DFT results

Crystal, Space group, Case, Theory, Remark, Result
m-hafnium oxide, -, "tantalum incorporated on the hafnium sublattice paired with calcium incorporated on the hafnium sublattice, defect charge of -1", r²SCAN, "such values missed their lab check, which had only other elements", "initial-state Hf 4f core-level shift ΔE_B with respect to the perfect crystal for the atom at 3.6 Å from the defect centre -0.40 eV; initial-state Hf 4f core-level binding-energy shift relative to the perfect crystal (single atom 4.4 Å from the defect center, lower value of the 2 inequivalent sites at that distance) -0.37 eV; Hf 4f BE shift vs. defect-free bulk in the initial-state approximation (single atom 4.4 Å from the defect centre, higher-valued of 2 environments at this distance) -0.25 eV; initial-state Hf 4f core-level shift ΔE_B with respect to the perfect crystal for the atom at 4.5 Å from the defect centre -0.06 eV"
hafnium silicate (HfSiO4), I4_1/amd, "titanium incorporated on the hafnium sublattice paired with phosphorus incorporated on the silicon sublattice, defect charge of +1", r²SCAN, "such values missed their lab check, which had only other elements", initial-state Hf 4f core-level shift ΔE_B with respect to the perfect crystal for the atom at 4.6 Å from the defect centre 0.41 eV